We ran WC on V_Ag[0] (site 4 of 5) in Ag5In3 [P3m1] (32-atom host supercell) and found that its DOS within ~0.4 eV of E_F is 0.326 states/eV per atom.

When Sn_As (site 1 of 3) in ScAs3S6 [P2_1/m] (substitution level 1/12) is calculated with LDA (remark: doubtful: it includes the strain energy of another functional's geometry), the ΔE_sub is -0.15 eV.

When V_P[0] in InAl2PSb2 [P3m1] (54-atom simulation cell, with respect to the elemental phases) is calculated with PBEsol, the E_f is 1.50 eV.

When Fe_Mo in β-molybdenum diboride [R-3m] (substitution level 1/8) is calculated with r2SCAN, the ΔE_sub is 2.07 eV.

We ran PBEsol on V_F[0] (next to 2 Pt) in Pt2PdF9 [P321] (36-atom simulation cell, with respect to the elemental phases) (remark: doubtful: a missing or small moment may come from starting with too little spin, or none) and found that its E_f is 2.70 eV.

We ran r2SCAN on BaCoAuP [P4/nmm] (remark: doubtful: it includes the strain energy of another functional's geometry) and found that its ΔE_f is -0.76 eV per atom.

When Ga substituting for Zn in Mg5ZnO6 [P4/mmm] (1 in 4) is calculated with r2SCAN, the calculated maximum gap around the Fermi energy is 3.043 eV and the calculated energy gap between occupied and unoccupied states is 0.000 eV.

When Mg3Pb3P2TeO14 [P321] is calculated with r2SCAN, the unit-cell edge length a is 8.424 Å and the lattice constant c is 5.218 Å. Experimentally, it has a = 8.407, c = 5.216 Å (trigonal, X-ray diffraction).